Calculated properties

Calculations on the reaction of RhF₆ with CH₃OH to form Rh(CH₃O)F₅ and HF in the gas phase with transition-state theory with Eckart tunneling on r2SCAN-D4//ωB97X-D3(BJ) (remark: the same calculation in ωB97M-V missed its lab check on rates; in ωB97M-V at 300 °C it's limited by collisions, so only an upper bound; a structure keeps a stray imaginary mode; needs a change of spin, so may be far slower; overstated, as the saddle lies below the reactants) yield a common logarithm of the quartet-path rate coefficient (cm³ molec⁻¹ s⁻¹) in the high-pressure limit (HPL) at 100 °C of -14.7, a common logarithm of the quartet-path rate coefficient (cm³ molec⁻¹ s⁻¹) in the high-pressure limit (HPL) at 200 °C of -14.1, a common logarithm of the quartet-path rate coefficient (cm³ molec⁻¹ s⁻¹) in the high-pressure limit (HPL) at 300 °C of -13.7 and a common logarithm of the quartet-path rate coefficient (cm³ molec⁻¹ s⁻¹) in the high-pressure limit (HPL) at 400 °C of -13.4.
With RPBE//rev-vdW-DF2, we obtain for the reaction Ru(Me-amd)2(CO)2* → Ru(Me-amd)2(CO)* + CO* on Ru(0001) precovered with 3.8 NH per nm² (1.59 nm² cell, Me-amd: N,N'-dimethylacetamidinate) an apparent activation energy relative to the gas-phase reactant of 0.84 eV.
Calculations on the transition state of the gas-phase protolysis MoCp2Cl2 + N2H4 → Mo(NH2NH)CpCl2 + CpH (singlet reaction channel) with ωB97X-D3(BJ) yield a length of the forming H–C bond of 1.37 angstrom and a H–C Mayer bond order (forming bond) of 0.54.
Calculations on substitutional Ba on the In site (BaIn) in monoclinic ordered In₀.₁₂₅Al₀.₈₇₅N (space group Cm) (chemically ordered alloy) with r2SCAN with HSE06 band edges + a polaron self-interaction correction (remark: this method missed its lab check on levels) yield a zero-phonon line (ZPL) for electron capture at q = 0 of 2.51 eV, a relaxation energy E_rel (electron capture, initial charge 0) of 0.72 eV, a mean energy of the phonons coupled to electron capture by a center of charge 0 of 66 meV, a lower bound on the Huang–Rhys factor S for electron capture in charge state 0 of 10.9, a classical CC-diagram barrier to nonradiative electron trapping by a defect of charge 0 of 1.11 eV and a free-to-bound emission linewidth at 300 K (electron capture in charge state 0) of 0.55 eV.
With r2SCAN ΔSCF on r2SCAN+rVV10 geometries, we obtain for a C atom (in C4H10O2Sb; bonded to 2 H, O and C; one of 2 alike) of the adsorbed product of the step N-H* + Sb(OEt)3 → N-Sb(OEt)2* + EtOH on β-Si3N4(0001) with 6.0 NH2 and 6.0 NH per nm² (coverage 0.67 per nm²) (remark: not checked against measurements; the product may have lower forms) an initial-state part of the C 1s shift (relative to C bonded to 2 H, O and C in gaseous Sb(OEt)3) of -0.69 eV.
With PBEsol ΔSCF on r2SCAN+rVV10 geometries, we obtain for a C atom (in CH4AlO; bonded to 3 H and Al) of the adsorbed product of the step O-AlMe2* + H2O → O-AlMe(OH)* + CH4 (earlier: AlMe3 monomer binds at O-H and loses Me as CH4) on OH-terminated amorphous HfO₂ (6.7 OH nm⁻²) (surface concentration Γ = 0.84 nm⁻²) (remark: not checked against measurements; one small patch, and a learned potential made the glass; the product may have lower forms) a C 1s binding energy shift relative to C bonded to 3 H and Al in gas-phase trimethylaluminum of -1.32 eV.
With RPBE//rev-vdW-DF2, we obtain for the surface step Ni(CH₂CHCH₂)* → Ni* + CH₂CHCH₂* on the Si-terminated (111) facet of NiSi₂ at 7.8 Si/nm² precoverage (1.15 nm² surface supercell) (remark: this method puts whole depositions too far uphill; the surface itself rearranges) a reaction energy E_rxn, non-interacting separate adsorbates of -0.32 eV.
With DFT (r2SCAN), we obtain for Si,Ti-codoped polar orthorhombic ZrO₂ (Pca2₁) with 3.12% Si and 3.12% Ti on the cation sites (zero external stress, one Zr₃₀SiTiO₆₄ SQS supercell, one domain, index 1 for the long axis and 3 for the polar axis, pointing along P relative to fluorite) (remark: not checked against measurements; the polar phase is strongly distorted; functionals disagree widely) a piezoelectric charge coefficient (d33) of -2.9 pm/V and a piezoelectric strain coefficient d33,f of a laterally clamped film, along c of -4.59 pm/V.
Calculations on a C atom (bonded to 3 H and O) of intact adsorbed MeOH on uncovered (111) face of In₂O₃ in its bixbyite form (surface concentration Γ = 0.56 nm⁻²) with r2SCAN on r2SCAN+rVV10 geometries yield an initial-state Bader charge of C (no core hole) of 0.48 e, a net Bader charge of the core-ionized carbon atom, core-hole charge included of -0.59 e and an adsorbate's uptake of Bader electrons in response to core ionisation (overstates the charge transfer) of 0.14.
With LAK on r2SCAN geometries, we obtain for an O atom (bonded to 1 In and 2 Zn; to 1 In and 3 Zn without the defect; 2.00 Å from the defect) at interstitial H (charge +1; as a hydroxyl; nearest metals Zn at 2.3 Å, Zn at 2.4 Å, Zn at 2.5 Å, Zn at 2.8 Å and In at 3.3 Å) in indium zinc oxide (amorphous, 1 In per 3 Zn) (remark: such values missed their lab check; a learned potential made the glass; includes a lasting rearrangement of the glass) a NQCC C_Q for ¹⁷O of 3.72 MHz.
With r2SCAN+rVV10, we obtain for wz-GaN with a cation-site Cr concentration of 4.17% (fully relaxed, single Ga₄₆Cr₂N₄₈ SQS) (remark: not checked against measurements; the gap is narrow, which makes responses unsure) a thickness-extensional coupling factor squared, k_t² of 2.0 %.
Calculations on aqueous H₃PO₄ etching of the Si–O bond in Si(C(CH₃)₃)(OH)₂-OSiH₃, a cluster model of a low-κ film or silane monolayer (associative pathway, 3 additional explicit waters, etchant concentration 1 mol/L) with LC-ωPBE-D3(BJ)/SMD//B3LYP-D4 (remark: this method missed its lab check) yield a G_rel of the product complex (25 °C, reference: infinitely separated reactants) of 25.7 kJ mol⁻¹.
With HISS, we obtain for N on O's site near the interface of SiO2 on Si(001) (a-SiO₂ side, 1.3 Å from interface 2, site with 2 Si nearest neighbors) (remark: one site in one model; one charge is only metastable; includes a wider rearrangement of the stack; the same calculation in HSE06 missed its lab check) an E(+1/0) − EV, with EV of Si of -0.47 eV.
Calculations on W dissolved in orthorhombic RhSi (rhodium silicide) (space group Pnma) (chemical-potential range limited by precipitation of the pure elements or by vacancies forming spontaneously, without other compounds as competing phases) with RPBE on r2SCAN geometries (remark: the same calculation in r2SCAN missed its lab check; this route is in doubt) yield an activation energy for Rh-vacancy-mediated diffusion at equilibrium under Rh-rich conditions, referenced to the most stable site of 5.54 eV and an equilibrium activation energy Q for diffusion via Rh vacancies in the Si-rich limit, measured from its lowest-energy site of 3.43 eV.
With binary-encounter-Bethe (BEB) theory on G0W0 levels//ωB97X-D3(BJ), we obtain for gaseous ScCl3(PH3) (name: trichloro(phosphine)scandium) (remark: not checked against measurements) a rate coefficient for ionization by electron impact (Maxwell–Boltzmann distribution, k_BT_e = 2 eV) of 4e-16 m³/s, a rate coefficient for ionization by electron impact (Maxwell–Boltzmann distribution, k_BT_e = 3 eV) of 3.8e-15 m³/s, a rate coefficient for ionization by electron impact (Maxwell–Boltzmann distribution, k_BT_e = 5 eV) of 2.7e-14 m³/s and a rate coefficient for ionization by electron impact (Maxwell–Boltzmann distribution, k_BT_e = 10 eV) of 1.4e-13 m³/s.
With RPBE//rev-vdW-DF2, we obtain for CHCHCCH(O)CH₂CH₂CCH/Rh(100) (remark: the same calculation in rev-vdW-DF2 missed its lab check) a reaction energy to form it from the gases CH₄, H₂O and H₂ of 9.72 eV.
With r2SCAN+rVV10, we obtain for a bilayer of GaSe-type Ga2SeTe (Se-Ga-Ga-Te from the bottom) on SnSe2 in AbC CbbC stacking (sites lettered from the bottom, anions in capitals, strained to a common lattice) (remark: not checked against measurements) an energy relative to AbC AccA stacking of 78.76 meV per unit cell, a van der Waals gap (distance between facing atomic planes) of 3.916 angstrom and an electrostatic potential difference (vacuum above minus vacuum below) of 396.5 mV.
With binary-encounter-Bethe (BEB) theory on G0W0 levels//ωB97X-D3(BJ), we obtain for gaseous MoCl5(NiPr2) (name: pentachloro(diisopropylamido)molybdenum) (remark: not checked against measurements; spin-contaminated) a total ionisation cross section σ_ion for 70 eV electrons of 42.3 Å², a total ionisation cross section σ_ion for 100 eV electrons of 40.8 Å², a total ionisation cross section σ_ion for 200 eV electrons of 31.8 Å², a total ionisation cross section σ_ion for 500 eV electrons of 18.4 Å² and a total ionisation cross section σ_ion for 1000 eV electrons of 11.1 Å².
Calculations on the reaction cyclo[C(CC)CCCHCH]* → CHCHC(CC)CC* on Al/Ru-terminated RuAl(110) with harmonic transition-state theory on optB88-vdW//rev-vdW-DF2 (remark: the same calculation in rev-vdW-DF2 missed its lab check on barriers) yield a log10 of the forward rate constant in s⁻¹ at 200 °C of -1.2, a log10 of the forward rate constant in s⁻¹ at 300 °C of 1.4, a log10 of the forward rate constant in s⁻¹ at 400 °C of 3.2 and a log10 kr (s⁻¹) for the reverse reaction at 300 °C of 6.8.
Calculations on a C atom (bonded to 2 H, N and C; C-N 1.50 Å, C-C 1.52 Å; one of 2 alike) of intact adsorbed Hf(NEtMe)4 on bare Si(100) slab with p(2×2) dimer buckling (surface concentration Γ = 0.42 nm⁻²) with r2SCAN+rVV10 yield a shortest C-H bond distance of 1.09 angstrom, a longest C–H bond length of 1.10 angstrom and a perpendicular height above the outermost heavy atom of the adsorbate-free substrate of 1.4 angstrom.
Calculations on the C interstitial (Cᵢ) in hexagonal TaN (tantalum nitride) (space group P6̄2m) (C kicks out one N and occupies its site, CH₄ and H₂ partial pressures of 1 bar each, neglecting compound formation) with r2SCAN+rVV10 on rescaled r2SCAN geometries (remark: not checked against measurements; the lowest interstitial has a host atom off its site, which may take a high barrier to reach; in the undisturbed crystal it would dissolve less, bind to vacancies much more strongly and perhaps move faster) yield a log₁₀ solubility of C (C/host atomic ratio) at 100 °C of -32.7, a log₁₀ solubility of C (C/host atomic ratio) at 400 °C of -15.6 and a log₁₀ solubility of C (C/host atomic ratio) at 800 °C of -7.5.
Calculations on CH₃CHO/Ni(111) with detailed balance with unit sticking on optB88-vdW//rev-vdW-DF2 (remark: the same calculation in rev-vdW-DF2 missed its lab check on binding energies) yield a log10 k_des(200 °C) in s⁻¹ of 8.8, a log10 k_des(300 °C) in s⁻¹ of 10.3 and a log10 k_des(400 °C) in s⁻¹ of 11.4.
Calculations on Zn at the Mo(110)/Si-terminated 3C-SiC(111) coincidence interface (areal solute density 1/0.84 nm⁻², commensurate 6:5 surface cells, θ = 19.5°, ε(SiC) = 2.3%, 0.2%) with DFT (r2SCAN) (remark: this method missed its lab check; an idealized interface, with no sites tried inside the SiC; includes a transfer of charge that parted faces wouldn't have) yield a Rice-Wang change in work of separation per solute atom, solute on the SiC fracture surface (negative if embrittling) of -1.01 eV and a change in Griffith work of interfacial separation due to the solute, per unit area, solute on the SiC free surface after cleavage of -0.19 J/m^2.
Calculations on a neutral Mg atom on Ga's site in clean cation-polar (A) GaAs(111)-2×2 surface (surface cell area 1.66 nm²) with r2SCAN+rVV10 (remark: a carrier lies partly on the slab's underside) yield a mean Mg–host bond length with Mg in the top atomic layer of 2.56 angstrom, an avg. Mg-host bond length (Mg in atomic layer 3) of 2.60 angstrom and a fifth-layer mean Mg–host bond length of 2.54 angstrom.
Calculations on antipolar o-ZrO₂ (Pbca) with 6.25% Ga cation substitution compensated by 1.56% vacancies on the O sublattice (+3% biaxial strain relative to the polar phase's (111) plane, lowest-energy orientation for this phase, one Zr₃₀Ga₂O₆₃ SQS cell) with r2SCAN+rVV10 yield an average effective coordination number of Ga of 4.5, a mean bond length around Ga of 1.954 angstrom, an average effective coordination number of Zr of 6.6, a mean bond length around Zr of 2.159 angstrom, an average effective coordination number of O of 3.3 and a mean bond length around O of 2.145 angstrom.
Calculations on the reaction Ge-Se + H2O → Ge-OH + H-Se of one molecule with one Ge-Se bond in non-crystalline GeSe₂ (one site chosen for a low-lying TS, d(Ge–Se) = 2.41 Å, ∠Ge–Se–Ge = 108°, 4 Se on the attacked Ge, 2 Ge on the leaving Se) with r2SCAN on r2SCAN+rVV10 geometries (remark: barely checked against measurements; a learned potential made the glass; probably about 0.2 eV too low, to judge by coupled cluster on molecules; the highest of 2 saddles) yield a transition state energy ETS (referenced to the free gas and pristine glass) of 0.41 eV and an energy barrier relative to the most stable pre-reaction complex at the bond of 0.67 eV.
Calculations on the Si–vacancy complex (SiLa–VO) in A-type lanthanum oxide (charge +1, at a 4-fold site of O, C1 but nearly Cs symmetry, atom: the defect's Si, with 3 O as neighbours) with DFT (r2SCAN) yield an on-site force constant along the stiffest axis (all other atoms fixed) of 25.2 eV/Å², a middle eigenvalue of the on-site force-constant matrix with all other atoms held fixed of 20.9 eV/Å² and a smallest eigenvalue of the on-site force-constant matrix with all other atoms held fixed of 19.4 eV/Å².
With DFT (r2SCAN), we obtain for substitutional vanadium on the Ga site in CuAu-ordered Ga₀.₅Al₀.₅As (space group P4̄m2) (chemically ordered alloy) a closest vanadium–arsenic distance, charge state 0 of 2.47 angstrom, a vanadium displacement from the lattice site in the 0 charge state of 0.03 angstrom, a closest vanadium–arsenic distance, charge state -1 of 2.50 angstrom and a vanadium displacement from the lattice site in the -1 charge state of 0.11 angstrom.
Calculations on the C–K complex (C_O–Kᵢ) in alpha-quartz silica (space group P3₂21) (lowest formation energy configuration for each q) with hybrid DFT (HSE06) (remark: the supercell may bias an open shell's anisotropy; not checked against measurements) yield a ΔEf (q = 0) at a hydrostatic volume change ΔV/V0 = -1.5% of 83 meV, a ΔEf (q = 0) at a hydrostatic volume change ΔV/V0 = +1.5% of -68 meV, a change in defect formation energy at -2% biaxial strain in the (001) plane for charge state 0 of 248 meV, a change in defect formation energy at +2% biaxial strain in the (001) plane for charge state 0 of -176 meV, a strain-induced shift in formation energy for the lowest-energy defect orientation, uniaxial stress along [100], -1% strain, q = 0 of 26 meV and a strain-induced shift in formation energy for the lowest-energy defect orientation, uniaxial stress along [100], +1% strain, q = 0 of -68 meV.
With ωB97X-D3(BJ), we obtain for the transition state for the gas-phase protolysis reaction SiBr₃OH + H₂O → SiBr₂(OH)₂ + HBr (singlet reaction channel) a length of the Si-Br bond being cleaved of 2.75 angstrom, a Si–Br Mayer BO (bond being broken) of 0.50, a length of the H-O bond being cleaved of 1.03 angstrom, a H–O Mayer BO (bond being broken) of 0.73, a length of the forming Si–O bond of 1.80 angstrom and a Si–O Mayer bond order (forming bond) of 0.83.
With G0W0@ωB97X-D3(BJ)//ωB97X-D3(BJ), we obtain for gaseous CoCp(CNMe) (name: (cyclopentadienyl)(methyl isocyanide)cobalt) (remark: not checked against measurements) an electron binding energy of occupied level 1, numbered downward from the highest with degenerate levels taken together of 6.3 eV, an electron binding energy of occupied level 2, numbered downward from the highest with degenerate levels taken together of 6.7 eV, an electron binding energy of occupied level 3, numbered downward from the highest with degenerate levels taken together of 6.8 eV, an electron binding energy of occupied level 4, numbered downward from the highest with degenerate levels taken together of 6.9 eV, an electron binding energy of occupied level 5, numbered downward from the highest with degenerate levels taken together of 7.1 eV and an electron binding energy of occupied level 6, numbered downward from the highest with degenerate levels taken together of 7.9 eV.
With HSE06 on r2SCAN geometries, we obtain for a Zn atom (bonded to 5 O; 2.47 Å from the defect) at interstitial H (charge +1; as a hydroxyl; nearest metals Zn at 2.5 Å, Zn at 2.5 Å, Zn at 2.5 Å, Zn at 2.6 Å and Zn at 2.8 Å) in amorphous In-Ga-Zn oxide (In:Ga:Zn = 5:1:6) (remark: such values missed their lab check; a learned potential made the glass; includes a lasting rearrangement of the glass) a ⁶⁷Zn NQCC (C_Q) of 17.3 MHz.